Computed values

Formula & Space group & Case & Functional & Remark & Result & experiment \\
\hline
Hg$_{3}$Zn$_{3}$Te$_{2}$SSe$_{3}$ & P31m & - & PET-OMAD-S+D3(BJ) (machine-learned potential) & - & transverse speed of sound in a polycrystal 1.532 km/s; elastic Debye temperature 174.1 K & - \\
TiNb$_{2}$Al$_{9}$ & C2/m & neutral point defect Va$_\text{Nb}$, 36-atom supercell, referenced to the pure elements & MACE-MPA-0 (machine-learned potential) & - & formation energy 2.52 eV & - \\
ZnAg3 & P63/mmc & - & vdW-DF-C09 & - & density of states within about 0.4 eV of the Fermi level 0.265 states/eV per atom & - \\
lithium tetrachlorogallate & C2/m & 2D slab, number of layers: 1 & HSE06@PBE & - & calculated smallest direct gap 4.651 eV & - \\
Sb$_{2}$O$_{2}$BrI & P4mm & 2D slab, N = 2 layers & HSE06 & doubtful & ionization energy 6.98 eV & - \\
TaPbSe$_{2}$ & P$\bar{6}$m2 & (11$\bar{2}$0)-oriented surface, 5.1 Å slab & SevenNet-0 (machine-learned potential) & - & surface energy 0.53 J/m2 & - \\
Si$_{4}$CGe$_{3}$ & Cm & (010)-oriented surface, 3.7 Å slab & r²SCAN+D3(BJ)-ATM & - & electron affinity 4.35 eV & - \\
orthorhombic lithium indium selenide & - & (010)-oriented surface, 4.3 Å slab & PBE0@PBE & - & calculated smallest direct gap 3.911 eV & bulk LiInSe2 (Pna21): band gap 2.86 eV \\
aluminum antimonide & R$\bar{3}$m & - & r²SCAN+D4 & - & calculated band gap 0.00 eV & AlSb (zincblende, F-43m): band gap 1.6 eV (0 K) \\
Cu$_{3}$In$_{2}$AlO$_{6}$ & C2/m & - & MACE-MPA-0+D3(BJ) (machine-learned potential) & - & lowest optical phonon at the zone centre (negative if imaginary) 69.14 cm⁻¹ & - \\
PbSnBr$_{6}$ & R3 & - & LDA & - & volume 31.0 Å³/atom & - \\
yttrium niobate & P2/c & neutral point defect Va$_\text{O}$ (4-fold site), 24-atom supercell, referenced to the pure elements & MACE-MPA-0 (machine-learned potential) & - & formation energy 5.50 eV & - \\